Simulation summary

TaCu₂Al₃ in P4mm, No. 99; r²SCAN; density of states within about 0.2 eV of the Fermi level: 0.428 states/eV per atom; Drude plasma energy (mean over directions): 5.773 eV; Drude plasma energy (in the basal plane): 6.132 eV; Drude plasma energy (along c): 4.978 eV; resistivity times mean free path, ρλ (mean over directions): 10.02 10⁻¹⁶ Ω m²; resistivity times mean free path, ρλ (in the basal plane): 9.041 10⁻¹⁶ Ω m²